DFT results

tetragonal Rh2 V1 in I4/mmm by HSE06 => cell volume per atom 13 Å^3/atom
cubic Ca3 Po4 Sr1 in Pm3̄m by HSE06 => heat of formation -1.6 eV/atom
monoclinic Co2 Sc2 Zr3 in C2/m by PET-OMat-S (machine-learned potential) => K0 86 GPa
monoclinic Nb1 Pd1 Se6 Ta1 in Cm by HSE06 (remark: doubtful: it includes the strain energy of another functional's geometry) => heat of formation -0.8 eV/atom
Hg4Sn4PNAs6 in P1 by SevenNet-0+D3(BJ) (machine-learned potential) => G_Hill 8.91 GPa, VRH-averaged elastic modulus E 25.19 GPa, Poisson's ratio νH in the Hill approximation 0.413, longitudinal wave speed cL in a polycrystal 2.920 km s⁻¹, polycrystalline shear wave velocity 1.124 km s⁻¹, ΘD (elastic) 128.0 K
tetragonal Ag2 Mo1 Pt4 Ti1 in P4̄m2 by r2SCAN => average DOS within approximately ±0.2 eV of the Fermi level 0.482 states/eV per atom, spin polarization P close to the Fermi level 65.49 %, largest local spin magnetic moment μ_spin 2.488 μ_B
Ca2Ga2O5 in Ima2, +2% biaxial strain in the (001) plane by PET-OMat-S (machine-learned potential) => cell volume per atom 13 Å^3/atom
monoclinic Ba3 O6 Ta1 in C2/m by LDA => calculated band gap 0.0 eV
CIN in R3m by HSE06+D3 => cell volume per atom 28 Å^3/atom
orthorhombic Hg2 Mn2 S1 Te3 in Pmmm by LDA => average DOS within approximately ±0.2 eV of the Fermi level 0.399 states/eV per atom, spin polarization P close to the Fermi level 23.76 %, largest local spin magnetic moment μ_spin 4.455 μ_B
Fe3PdTe8 in C2/m by MS-B86bl => average DOS within approximately ±0.4 eV of the Fermi level 0.514 states/eV per atom, spin polarization P close to the Fermi level -27.44 %, largest local spin magnetic moment μ_spin 1.238 μ_B
Hf4TiS4Se6 in P3m1 by HSE06 (remark: doubtful: it includes the strain energy of another functional's geometry) => heat of formation -1.6 eV/atom